First-principles data

Q: What does DFT (r2SCAN) give for CaScS2F (P4/nmm)?
A: The calculated band gap E_g is 0.49 eV.

Task: estimate the DFT (r2SCAN) result for monoclinic Ti5Al2 (C2/m, monoclinic).
Answer: formation energy per atom -0.28 eV atom⁻¹

Task: estimate the hybrid DFT (HSE06) result for monoclinic MgMnGe2O6 (P21/c, monoclinic).
Answer: calculated E_g (direct) 2.80 eV

Task: estimate the DFT (r2SCAN) result for rhombohedral Ti3Pt4 (R-3, rhombohedral).
Answer: electric field gradient V_zz at Ti -2.12 ×10²¹ V/m², EFG asymmetry parameter η at the Ti site 0.22, magnitude of e²qQ/h at the Ti site 12.7 MHz and position of the highest-frequency peak in the titanium NQR spectrum 2.70 MHz

Task: estimate the r2SCAN+U result for schafarzikite-type NiSb2O4.
Answer: antiferromagnetic transition temperature 27 K, mean-field ordering temperature 36 K, Curie-Weiss temperature θ_CW -12 K, magnon bandwidth 15 meV, maximum magnon velocity 4.0 km s⁻¹ and spin-wave velocity along the slowest direction 2.9 km s⁻¹
Experimentally, NiSb2O4 (P42/mbc) has a Néel temperature of 47 K.

Task: estimate the DFT (r2SCAN) result for hexagonal YPd2In (P63/mmc, hexagonal).
Answer: wavelength at the reflectance minimum 420 nm and R at the reflectance dip 37 %

Task: estimate the DFT (r2SCAN) result for trigonal KTlHgF6 (P312, trigonal).
Answer: average Bader volume per K atom 20.8 Å3, average Bader volume per Tl atom 15.4 Å3, average Bader volume per Hg atom 19.3 Å3 and average Bader volume per F atom 17.7 Å3

Q: What does r2SCAN+rVV10 give for monoclinic Cs2GeS3 (C2/m, monoclinic)?
A: The occupied S 3p band centre relative to the VBM is -1.37 eV.

Q: What does DFT (r2SCAN) give for TiCrB2 (Amm2)?
A: The interband ε_2 at 3 eV is 20 and the interband ε_2 at 5 eV is 13.

Q: What does r2SCAN+rVV10 shifted to the HSE06 gap give for orthorhombic CsLiThS3 (Cmcm, orthorhombic)?
A: The refractive index n (λ → ∞) is 2.15, the electronic part of the relative permittivity (ε_el) is 4.61, the 589 nm refractive index is 2.24, the birefringence in the long-wavelength limit is 0.145, the optical anisotropy Δn (589 nm) is 0.176 and the Abbe number is 16.

Q: What does r2SCAN+rVV10 give for orthorhombic LiBaAs2 (Pnma, orthorhombic)?
A: The calculated band gap E_g is 0.00 eV.

Task: estimate the DFT (r2SCAN) result for rhombohedral Y8As3PS3 (R-3m, rhombohedral) (remark: metallic, and in good metals electrons carry most of the heat).
Answer: Pugh ratio (K/G) 1.54, longitudinal wave velocity 5.54 km s⁻¹, transverse acoustic velocity 3.27 km s⁻¹, average elastic wave velocity v_m 3.63 km s⁻¹, θ_D 374 K and lower limit of lattice thermal conductivity 0.81 W/m·K